Simulation summary

Crystal & Symmetry & System & Theory & Remark & Result \\
\hline
tetragonal zinc carbodiimide & #119 & - & M06-SX & - & calculated E_g (direct) 4.950 eV \\
monoclinic F2 La1 Te2 Y1 & #10 & - & DFT-HSE06 & - & cell volume per atom 27 A^3/atom \\
orthorhombic As1 Ga3 P1 Sb1 & #44 & - & DFT-PBEsol & doubtful: the gap is so narrow that the bands may be inverted & harmonic mean of the directional hole effective masses 0.066 m₀ \\
monoclinic Ag2 Hg1 S3 Si1 Te1 & #8 & - & mBEEF & - & harmonic mean of the directional hole effective masses 0.895 m₀ \\
rhombohedral Ga4 Hg1 P4 Te1 & #160 & keeping the HgGa4P4Se lattice & DFT-PBEsol & without LO-TO splitting & highest Γ-point phonon frequency 377 1/cm \\
monoclinic ordered CuInSe0.5S0.5Te & #5 & - & DFT-HSE06 & - & effective mass of electrons 0.10 m₀ \\
orthorhombic ordered In0.8Ga0.2P0.8Sb0.2 & #44 & under 4.5 GPa pressure & N12-SX & - & calculated bandgap energy 1.3 eV \\
monoclinic Ag1 Sc1 Se2 & #12 & - & DFT (LDA) & doubtful: it includes the strain energy of another functional's geometry & E_form -1.1 eV/atom \\
hexagonal Ag3 Cu1 Ti2 & #187 & - & TM & - & cell volume per atom 16 A^3/atom \\
D022 VNi3 & I4/mmm & +1.6% uniaxial strain along [001], other dimensions held & LAK & - & density of states within about 0.2 eV of the Fermi energy 0.619 states/eV per atom; ⟨v_F⟩ 2.926 10⁵ m/s \\
tetragonal ordered Mg2Si0.5Ge0.5O4 & #82 & - & AM05 & doubtful: it includes the strain energy of another functional's geometry & mixing enthalpy with respect to I-42d Mg2SiO4 and I-42d Mg2GeO4 4.642 meV per atom \\
monoclinic Ge2 Hf1 O8 Si1 & #10 & - & HSE06+BSE & - & n(589 nm) with excitonic effects 2.010 \\